Calculated properties

hybrid DFT (HSE06) gives trigonal Al3Sr3Ge2SbO14 (space group P321, #150) a K_HSE06 of 107 GPa, a G_HSE06 of 51 GPa and a Young's modulus calculated with HSE06 of 132.4 GPa.